Calculated properties

We ran rev-vdW-DF2//r2SCAN+rVV10 on CF4 on chlorinated monoclinic HfO2(-111) with 2.3 singly coordinated (terminal) and 6.9 bridging Cl per nm² (non-dissociative adsorption, θ = 0.76 nm⁻²) (remark: not checked against measurements) and found that its adsorption energy (negative if bound) is -0.16 eV.